Crystal	Case	Functional	Remark	Highest temperature of the ALD window (scanned from 50 to 400 °C) [°C]
thermal ALD of Pt on Pt(111) using PtF6 and Si2H6	doses: 10 Pa for 2 s then 100 Pa for 10 s, with 5 s purges	a mean-field microkinetic model on optB88-vdW//rev-vdW-DF2 (worse than guessing on published processes)	this model missed its lab check; some by-products' volatility is assumed; saturation is unsure, as dense layers rebuild the surface	400
plasma-free ALD of Co from cobaltocene and HCOOH on Co(0001)	doses: 10 Pa for 2 s then 100 Pa for 10 s, with 5 s purges	a mean-field microkinetic model on optB88-vdW//rev-vdW-DF2 (worse than guessing on published processes)	this model missed its lab check; the model has no sink for the precursor's carbon, so any that stays limits growth; no sign that the precursor is stable; saturation is unsure, as dense layers rebuild the surface	400
thermal ALD of Ir on Ir(100) from Ir(acac)(CO)2, then N2H4	doses: 10 Pa for 2 s then 100 Pa for 10 s, with 5 s purges, acac: acetylacetonate	a mean-field microkinetic model on r2SCAN+rVV10//rev-vdW-DF2 (worse than guessing on published processes)	this model missed its lab check; the model has no sink for the precursor's carbon, so any that stays limits growth; no sign that the precursor is stable	400
ruthenium thermal ALD on the Ru(10-11) surface by alternating Ru(CHD)(CO)3 and O2 pulses	doses: 10 Pa for 2 s then 100 Pa for 10 s, with 5 s purges, chd: 1,3-cyclohexadiene	a mean-field microkinetic model on rev-vdW-DF2 (worse than guessing on published processes)	this model missed its lab check; the precursor already loosens a ligand as it lands; the model has no sink for the precursor's carbon, so any that stays limits growth; no sign that the precursor is stable; saturation is unsure, as dense layers rebuild the surface; rests on which adsorbates are assumed to crowd each other; the precursor may go on decomposing, so the real window may end far lower; the film may be impure; by-products leave only because the model's crowding weakens their binding	75
thermally driven ALD of nickel on nickel (111) with Ni(C5H7O2)2, O2 and CH3OH dosed in that order	doses: 10 Pa for 2 s then 100 Pa for 10 s then 100 Pa for 10 s, with 5 s purges, acac: acetylacetonate	a mean-field microkinetic model on r2SCAN+rVV10//rev-vdW-DF2 (worse than guessing on published processes)	this model missed its lab check; the model has no sink for the precursor's carbon, so any that stays limits growth; no sign that the precursor is stable; saturation is unsure, as dense layers rebuild the surface	375